Computed values

r²SCAN+rVV10 predicts that aniline adsorbed on β-Si3N4(0001) surface terminated with 6.0 OH nm⁻² and 6.0 NH nm⁻² (simulation cell cross-section 1.50 nm²) (remark: the slab has a lower form) has a shift in the slab cell's dipole moment caused by adsorption (positive end towards vacuum counted as positive) of 0.13 e Å, a ΔE_ZPE of adsorption of 0.04 eV and a molar entropy of adsorption (harmonic) at 250 °C and 1 bar of -171 J/(mol K).
r²SCAN+rVV10 gives H2 adsorbed on a full inhibitor layer of hexafluoroacetylacetone (enol) (bound by Hhfac → C5HO2F6* + ½ H2; 2.5 per nm²) on bare Ru(0001) surface (simulation cell cross-section 1.57 nm²) (remark: the adsorbed molecule has a nearly broken bond) a shift in the slab cell's dipole moment caused by adsorption (positive end towards vacuum counted as positive) of -0.01 e Å, an adsorption-induced change in work function, ΔW of 0.01 eV, a ΔE_ZPE of adsorption of 0.11 eV and a molar entropy of adsorption (harmonic) at 250 °C and 1 bar of -116 J/(mol K).
r²SCAN+rVV10 gives tetrakis(dimethylamido)titanium adsorbed on amorphous SiO2 with 4.1×10¹⁴ OH/cm² (simulation cell cross-section 1.45 nm²) (remark: one patch of a glass that a learned potential made; the slab has a lower form) a shift in the slab cell's dipole moment caused by adsorption (positive end towards vacuum counted as positive) of 0.64 e Å, a ΔE_ZPE of adsorption of 0.07 eV and a molar entropy of adsorption (harmonic) at 250 °C and 1 bar of -236 J/(mol K).
r²SCAN+rVV10 predicts that WF6 adsorbed on amorphous HfO2 with 6.7×10¹⁴ OH/cm² (simulation cell cross-section 1.19 nm²) (remark: includes a rearrangement of the surface; one patch of a glass that a learned potential made) has a shift in the slab cell's dipole moment caused by adsorption (positive end towards vacuum counted as positive) of -0.27 e Å, a ΔE_ZPE of adsorption of 0.08 eV and a molar entropy of adsorption (harmonic) at 250 °C and 1 bar of -182 J/(mol K).
r²SCAN+rVV10 predicts that H2 adsorbed on a-Ta2O5 (4.7 OH nm⁻²) with coadsorbed MoCl4* + Cl* from MoCl5 (one surface O abstracted by Mo in the relaxed structure) (simulation cell cross-section 1.27 nm²) (remark: one patch of a glass that a learned potential made; the precursor's own reaction is doubtful; the reference surface relaxed to a lower form; the slab has a lower form) has a shift in the slab cell's dipole moment caused by adsorption (positive end towards vacuum counted as positive) of 0.06 e Å, a ΔE_ZPE of adsorption of 0.05 eV and a molar entropy of adsorption (harmonic) at 250 °C and 1 bar of -70 J/(mol K).
r²SCAN+rVV10 predicts that MoO2Cl2 adsorbed on amorphous TiO2 with 4.1 OH per nm² (1.46 nm² cell) (remark: one patch of a glass that a learned potential made) has a shift in the slab cell's dipole moment caused by adsorption (positive end towards vacuum counted as positive) of -0.37 e Å, a ΔE_ZPE of adsorption of 0.07 eV and a molar entropy of adsorption (harmonic) at 250 °C and 1 bar of -201 J/(mol K).
r²SCAN+rVV10 predicts that bis(dimethylamino)dimethylsilane adsorbed on TiN (100), bare (simulation cell cross-section 1.16 nm²) has a shift in the slab cell's dipole moment caused by adsorption (positive end towards vacuum counted as positive) of 0.61 e Å, an adsorption-induced change in work function, ΔW of -0.97 eV, a ΔE_ZPE of adsorption of 0.09 eV and a molar entropy of adsorption (harmonic) at 250 °C and 1 bar of -238 J/(mol K).
r²SCAN+rVV10 predicts that PCl3 adsorbed on bare (100)-oriented Ge surface reconstructed into a p(2×2) pattern of tilted dimers (simulation cell cross-section 1.28 nm²) has a shift in the slab cell's dipole moment caused by adsorption (positive end towards vacuum counted as positive) of 0.27 e Å, a ΔE_ZPE of adsorption of 0.03 eV and a molar entropy of adsorption (harmonic) at 250 °C and 1 bar of -165 J/(mol K).
r²SCAN+rVV10 predicts that tricarbonyl(2,3-dimethylbutadiene)ruthenium adsorbed on amorphous Al2O3 with 7.2×10¹⁴ OH/cm² (simulation cell cross-section 1.11 nm²) (remark: one patch of a glass that a learned potential made; the slab has a lower form) has a shift in the slab cell's dipole moment caused by adsorption (positive end towards vacuum counted as positive) of 0.12 e Å, a ΔE_ZPE of adsorption of 0.03 eV and a molar entropy of adsorption (harmonic) at 250 °C and 1 bar of -196 J/(mol K).
r²SCAN+rVV10 gives Mo(CO)6 adsorbed on OH/H-terminated Si(100)-(2×1) (one of each per dimer, all OH on the same side of the dimer row) (simulation cell cross-section 1.18 nm²) a shift in the slab cell's dipole moment caused by adsorption (positive end towards vacuum counted as positive) of 0.00 e Å, a ΔE_ZPE of adsorption of 0.02 eV and a molar entropy of adsorption (harmonic) at 250 °C and 1 bar of -173 J/(mol K).